Simulation summary

According to HSE, Li2Y2CdTe5 (R3m, #160) has a magnetic moment of 0.0 μB per atom.
According to r²SCAN, LaRhPtAl (Cmcm) has a magnetic moment of 0.0 μB per atom.
According to GGA-PBE, rock-salt TbP (remark: 4f moments left out) has a magnetic moment of 0.0 μB per atom.
According to r2SCAN+rVV10, CsHgAsS4 (I-4) has a magnetic moment of 0.0 μB per atom.
At the r²SCAN level, Rh2BeAl (P4/mmm, #123) shows a magnetic moment of 0.0 μB per atom.
According to HSE, CaN (R-3m, #166) has a magnetic moment of 0.0 μB per atom.
According to r²SCAN, MgCuAs (Pmm2, #25) has a magnetic moment of 0.0 μB per atom.
According to r²SCAN, Sc2MnIr (Fm-3m, #225) has a magnetic moment of 1.0 μB per atom.
At the r²SCAN level, CaGeF6 (R-3, #148) shows a magnetic moment of 0.0 μB per atom.
At the r²SCAN level, KPt2Se3 (R-3m) shows a magnetic moment of 0.0 μB per atom.
At the r²SCAN level, Na5InS4 (P2_12_12, #18) shows a magnetic moment of 0.0 μB per atom.
According to r2SCAN+U, NaNiO2 (Pna2_1, #33) has a magnetic moment of 0.0 μB per atom.